Ba4SrCa2 (space group R-3m), Ta_Ca defect, Ta doping level: 12.5% by PBEsol => density of states within about 0.4 eV of the Fermi level 1.446 states/eV per atom